Boltzmann equation in r2SCAN+U, with Mo's mass set to 183.8 predicts that WMo(BO3)2 in R-3 (temperature: 300, grain: 20, mass of: Mo, mass: 183.8) (remark: without scattering by spins) has a κl,avg (300 K, BTE, r2SCAN+U, mass of one element modified) of 33.82 W m-1 K-1, a largest principal value of the r2SCAN+U BTE lattice thermal conductivity tensor at 300 K after mass substitution on one element of 35.07 W m-1 K-1, a minimum over directions of the lattice thermal conductivity κl at 300 K from r2SCAN+U Boltzmann transport with mass substitution on one element of 31.32 W m-1 K-1, a lattice thermal conductivity anisotropy ratio κ_max/κ_min at 300 K (BTE, r2SCAN+U, one element's mass changed) of 1.12, an average κL without isotope scattering at 300 K (r2SCAN+U BTE, one element's mass changed) of 36.60 W m-1 K-1 and a κL along a at 300 K (r2SCAN+U BTE, one element's mass changed) of 35.07 W m-1 K-1. Boltzmann equation in r2SCAN+U, with Co's mass set to 27 gives delafossite CoCuO₂ in R3̄m (temperature: 300, mass of: Co, mass: 27.0) a κl,avg (300 K, BTE, r2SCAN+U, mass of one element modified) of 110.10 W m-1 K-1, a largest principal value of the r2SCAN+U BTE lattice thermal conductivity tensor at 300 K after mass substitution on one element of 121.88 W m-1 K-1, a minimum over directions of the lattice thermal conductivity κl at 300 K from r2SCAN+U Boltzmann transport with mass substitution on one element of 86.55 W m-1 K-1, a lattice thermal conductivity anisotropy ratio κ_max/κ_min at 300 K (BTE, r2SCAN+U, one element's mass changed) of 1.41, an average κL without isotope scattering at 300 K (r2SCAN+U BTE, one element's mass changed) of 112.39 W m-1 K-1 and a mean relative phonon linewidth at 300 K (BTE, r2SCAN+U, one element's mass changed) of 2.22 %. Boltzmann equation in r2SCAN+U, with In's mass set to 45 gives AsInMnO₆ in P312 (temperature: 300, mass of: In, mass: 45.0) (remark: without scattering by spins) a κl,avg (300 K, BTE, r2SCAN+U, mass of one element modified) of 22.51 W m-1 K-1, a largest principal value of the r2SCAN+U BTE lattice thermal conductivity tensor at 300 K after mass substitution on one element of 25.81 W m-1 K-1, a minimum over directions of the lattice thermal conductivity κl at 300 K from r2SCAN+U Boltzmann transport with mass substitution on one element of 15.90 W m-1 K-1, a lattice thermal conductivity anisotropy ratio κ_max/κ_min at 300 K (BTE, r2SCAN+U, one element's mass changed) of 1.62, an average κL without isotope scattering at 300 K (r2SCAN+U BTE, one element's mass changed) of 22.54 W m-1 K-1 and a κL along a at 300 K (r2SCAN+U BTE, one element's mass changed) of 25.81 W m-1 K-1. Boltzmann equation in r2SCAN+U, with O's mass set to 40 gives delafossite CuO₂Rh (temperature: 300, mass of: O, mass: 40.0) a κl,avg (300 K, BTE, r2SCAN+U, mass of one element modified) of 46.35 W m-1 K-1, a largest principal value of the r2SCAN+U BTE lattice thermal conductivity tensor at 300 K after mass substitution on one element of 48.18 W m-1 K-1, a minimum over directions of the lattice thermal conductivity κl at 300 K from r2SCAN+U Boltzmann transport with mass substitution on one element of 42.68 W m-1 K-1, a lattice thermal conductivity anisotropy ratio κ_max/κ_min at 300 K (BTE, r2SCAN+U, one element's mass changed) of 1.13, an average κL without isotope scattering at 300 K (r2SCAN+U BTE, one element's mass changed) of 46.96 W m-1 K-1 and a mean relative phonon linewidth at 300 K (BTE, r2SCAN+U, one element's mass changed) of 0.78 %. Boltzmann equation in r2SCAN+U, with Mg's mass set to 58.7 predicts that MgNiO₂ in R3̄m (temperature: 300, mass of: Mg, mass: 58.7) (remark: without scattering by spins) has a κl,avg (300 K, BTE, r2SCAN+U, mass of one element modified) of 25.64 W m-1 K-1, a largest principal value of the r2SCAN+U BTE lattice thermal conductivity tensor at 300 K after mass substitution on one element of 26.48 W m-1 K-1, a minimum over directions of the lattice thermal conductivity κl at 300 K from r2SCAN+U Boltzmann transport with mass substitution on one element of 25.22 W m-1 K-1, a lattice thermal conductivity anisotropy ratio κ_max/κ_min at 300 K (BTE, r2SCAN+U, one element's mass changed) of 1.05, an average κL without isotope scattering at 300 K (r2SCAN+U BTE, one element's mass changed) of 26.73 W m-1 K-1 and a κL along a at 300 K (r2SCAN+U BTE, one element's mass changed) of 25.22 W m-1 K-1. Boltzmann equation in r2SCAN+U, with Hg's mass set to 112.4 predicts that HgFe2O4 in Fd-3m (temperature: 300, grain: 50, mass of: Hg, mass: 112.4) (remark: without scattering by spins) has a κl,avg (300 K, BTE, r2SCAN+U, mass of one element modified) of 4.06 W m-1 K-1, a largest principal value of the r2SCAN+U BTE lattice thermal conductivity tensor at 300 K after mass substitution on one element of 4.06 W m-1 K-1, a minimum over directions of the lattice thermal conductivity κl at 300 K from r2SCAN+U Boltzmann transport with mass substitution on one element of 4.06 W m-1 K-1, a lattice thermal conductivity anisotropy ratio κ_max/κ_min at 300 K (BTE, r2SCAN+U, one element's mass changed) of 1.00, an average κL without isotope scattering at 300 K (r2SCAN+U BTE, one element's mass changed) of 4.07 W m-1 K-1 and a κL along a at 300 K (r2SCAN+U BTE, one element's mass changed) of 4.06 W m-1 K-1. Boltzmann equation in r2SCAN+U, with Ca's mass set to 200 predicts that CaCu₂O₄ in I4₁/a (temperature: 300, grain: 50, mass of: Ca, mass: 200.0) has a κl,avg (300 K, BTE, r2SCAN+U, mass of one element modified) of 10.74 W m-1 K-1, a largest principal value of the r2SCAN+U BTE lattice thermal conductivity tensor at 300 K after mass substitution on one element of 12.18 W m-1 K-1, a minimum over directions of the lattice thermal conductivity κl at 300 K from r2SCAN+U Boltzmann transport with mass substitution on one element of 10.01 W m-1 K-1, a lattice thermal conductivity anisotropy ratio κ_max/κ_min at 300 K (BTE, r2SCAN+U, one element's mass changed) of 1.22, an average κL without isotope scattering at 300 K (r2SCAN+U BTE, one element's mass changed) of 10.94 W m-1 K-1 and a mean relative phonon linewidth at 300 K (BTE, r2SCAN+U, one element's mass changed) of 1.14 %. Boltzmann equation in r2SCAN+U, with Cu's mass set to 16 predicts that delafossite CuGaO₂ in R3̄m (temperature: 300, mass of: Cu, mass: 16.0) has a κl,avg (300 K, BTE, r2SCAN+U, mass of one element modified) of 30.70 W m-1 K-1, a largest principal value of the r2SCAN+U BTE lattice thermal conductivity tensor at 300 K after mass substitution on one element of 38.98 W m-1 K-1, a minimum over directions of the lattice thermal conductivity κl at 300 K from r2SCAN+U Boltzmann transport with mass substitution on one element of 26.56 W m-1 K-1, a lattice thermal conductivity anisotropy ratio κ_max/κ_min at 300 K (BTE, r2SCAN+U, one element's mass changed) of 1.47, an average κL without isotope scattering at 300 K (r2SCAN+U BTE, one element's mass changed) of 31.31 W m-1 K-1 and a mean relative phonon linewidth at 300 K (BTE, r2SCAN+U, one element's mass changed) of 1.55 %. Boltzmann equation in r2SCAN+U, with I's mass set to 300 predicts that B₇INi₃O₁₃ in R3c (temperature: 300, mass of: I, mass: 300.0) (remark: without scattering by spins) has a κl,avg (300 K, BTE, r2SCAN+U, mass of one element modified) of 4.76 W m-1 K-1, a largest principal value of the r2SCAN+U BTE lattice thermal conductivity tensor at 300 K after mass substitution on one element of 5.80 W m-1 K-1, a minimum over directions of the lattice thermal conductivity κl at 300 K from r2SCAN+U Boltzmann transport with mass substitution on one element of 4.24 W m-1 K-1, a lattice thermal conductivity anisotropy ratio κ_max/κ_min at 300 K (BTE, r2SCAN+U, one element's mass changed) of 1.37, an average κL without isotope scattering at 300 K (r2SCAN+U BTE, one element's mass changed) of 4.92 W m-1 K-1 and a κL along a at 300 K (r2SCAN+U BTE, one element's mass changed) of 4.24 W m-1 K-1.